DFT results

Q: What does PBEsol give for the (100) facet of tetragonal Cs2FI (space group #127) (13.1 Å film)?
A: The mean distance to the nearest neighbour is 3.045 Å, the distance between the film's outermost nuclei is 11.06 Å and the shortest distance between two atoms is 2.756 Å.

Q: What does PBE+D3(BJ) give for a 2D sheet of rhombohedral TaS2 (tantalum sulfide) (space group #166) (1 layer)?
A: The mean distance to the nearest neighbour is 2.471 Å, the height between the outermost atoms is 3.083 Å and the lattice constant a is 3.344 Å.

Task: estimate the PBE result for the (010) facet of orthorhombic Cd2SiO4 (space group #55) (14.6 Å film).
Answer: mean distance to the nearest neighbour 1.940 Å, distance between the film's outermost nuclei 12.94 Å and shortest distance between two atoms 1.751 Å

Q: What does PBE give for the (001) facet of orthorhombic intermetallic TaW2 (space group #69) (6.8 Å film)?
A: The mean distance to the nearest neighbour is 2.766 Å, the distance between the film's outermost nuclei is 4.501 Å and the shortest distance between two atoms is 2.766 Å.

Q: What does PBE+D3(BJ) give for a 2D sheet of rhombohedral ZrSSe (space group #160) (2 layers)?
A: The mean distance to the nearest neighbour is 2.618 Å, the height between the outermost atoms is 9.449 Å and the mean spacing of the layers is 6.186 Å.

Q: What does PBEsol give for the (11-20) facet of rhombohedral LiInO2 (lithium indium oxide) (space group #166) (6.4 Å film)?
A: The mean distance to the nearest neighbour is 1.993 Å, the distance between the film's outermost nuclei is 4.639 Å and the shortest distance between two atoms is 1.897 Å.

Q: What does PBEsol give for the (11-20) facet of hexagonal BaSi2 (barium silicide) (space group #191) (16.4 Å film)?
A: The mean distance to the nearest neighbour is 2.713 Å, the distance between the film's outermost nuclei is 14.79 Å and the shortest distance between two atoms is 2.349 Å.

Q: What does PBEsol give for the (001) facet of α-ZrSi (space group #62) (7.9 Å film)?
A: The mean distance to the nearest neighbour is 2.552 Å, the distance between the film's outermost nuclei is 6.773 Å and the shortest distance between two atoms is 2.412 Å.

Task: estimate the PBE result for the (11-20) surface of TaNbN2 (space group P-6m2) (7.4 Å film).
Answer: mean distance to the nearest neighbour 2.147 Å, distance between the film's outermost nuclei 5.740 Å and shortest distance between two atoms 2.049 Å

Task: estimate the PBEsol result for the (010) facet of monoclinic TiPdSi2 (titanium palladium silicide) (space group #11) (7.0 Å film).
Answer: mean distance to the nearest neighbour 2.414 Å, distance between the film's outermost nuclei 5.650 Å and shortest distance between two atoms 2.314 Å

Task: estimate the PBE result for the (100) surface of ZrO2 (space group Pca21) (10.6 Å film).
Answer: mean distance to the nearest neighbour 2.025 Å, distance between the film's outermost nuclei 10.27 Å and shortest distance between two atoms 1.986 Å

Task: estimate the PBEsol result for the (001) facet of rutile RuO2 (6.2 Å film).
Answer: mean distance to the nearest neighbour 1.855 Å, distance between the film's outermost nuclei 4.525 Å and shortest distance between two atoms 1.820 Å